Simulation summary

GeSiTe3 (P-31m), (0001) surface by the study of adsorption in HSE06 (starting from r2SCAN+rVV10's structures) -> adsorption energy of CO by HSE06 0.02 eV
Cs<sub>10</sub>As<sub>2</sub>S<sub>8</sub>BrCl<sub>3</sub> (Cm), (001) facet by DFT-r2SCAN -> surface energy 0.18 J/m2
Cd<sub>3</sub>BeSe<sub>4</sub> (P-43m), As substitutional on Se by r2SCAN+rVV10, against HSE06's band edges -> defect's deepest level, from the nearer band edge 1.04 eV, dopant acceptor level above the valence-band top 1.04 eV
Mn<sub>13</sub>Fe<sub>2</sub> (P-1) by DFT-r2SCAN -> formation energy 0.04 eV/atom
CaSc<sub>2</sub>S<sub>4</sub> (Pnma) by DFT-r2SCAN -> density 2.95 g/cm³, energy above competing phases -5 meV/atom, cohesive energy 5.40 eV/atom
copper tantalum telluride (Cu<sub>3</sub>TaTe<sub>4</sub>) (P-43m), neutral vacant Te site, Te-rich by r2SCAN+rVV10 -> formation energy 3.93 eV
Ra4SrHf5O15 (R-3m), (01-12) surface by DFT-r2SCAN -> surface energy 1.28 J/m2
pyrochlore holmium titanate by DFT-r2SCAN -> electronic permittivity 5.41, lowest optical vibration at Γ 19 cm⁻¹, highest vibration at Γ, with the longitudinal shift 792 cm⁻¹
cubic antiperovskite La<sub>3</sub>AlN, (110) facet by DFT-PBEsol -> surface energy 1.05 J/m2
SrInBi (Pnma) by r2SCAN+rVV10 -> magnetic moment 0.00 μB/atom
[BO2(OH)](HNO3)15(XeF2)16 (Cm) by r2SCAN+D4 -> density 3.31 g/cm³, energy above competing phases 182 meV/atom
Sm2Mg2Zn15 (R-3m) by DFT-r2SCAN -> volume 16.3 Å³/atom
In<sub>2</sub>TeSe (P-6m2) by r2SCAN+rVV10 -> bulk modulus 25 GPa
Fe5CoAl6 (P2/m) by DFT-r2SCAN -> volume 12.3 Å³/atom
AgCuHgGeTe<sub>4</sub> (I-4) by DFT-r2SCAN -> bulk modulus 47 GPa
LuAuAl (P-62m), (11-21) facet by DFT-r2SCAN -> adsorption energy of F by r2SCAN -2.829 eV
O'3-sodium nickel oxide by r2SCAN+U, with faces that a learned potential relaxed and DFT didn't -> formation energy of a 5 nm particle, from slabs that a learned potential relaxed and DFT didn't -1.292 eV per atom
LiFeTiO<sub>4</sub> (Imma) by r2SCAN+U -> shear modulus 74 GPa, Young's modulus 187 GPa
wurtzite gallium arsenide (P6<sub>3</sub>mc) by G0W0@r2SCAN (with r2SCAN's spin-orbit coupling added) -> calculated least direct gap by G0W0 with spin-orbit coupling 1.35 eV, calculated excess of the least direct gap over the band gap by G0W0 with spin-orbit coupling 0.00 eV
rhombohedral C60 polymer (C) (R-3m), Rh on C's site by the study of a defect (r2SCAN+rVV10, along one configuration coordinate) -> width of the defect's emission band at half its height, at 300 K 0.15 eV
Ti<sub>6</sub>Fe<sub>7</sub>Al<sub>16</sub> (Fm-3m) by DFT-r2SCAN -> density 4.42 g/cm³, energy above competing phases 51 meV/atom, cohesive energy 4.41 eV/atom, states at Fermi level 0.46 per eV per atom
Fe<sub>9</sub>Co<sub>7</sub> (Pm-3m), (110) facet by DFT-r2SCAN -> surface energy 2.71 J/m2
ZrNbSb (I4/mmm) by DFT-r2SCAN -> calculated band gap 0.00 eV
Ta2SbO6F (Imma) by DFT-HSE06 -> calculated least direct gap 3.56 eV, calculated band gap with spin-orbit coupling 3.28 eV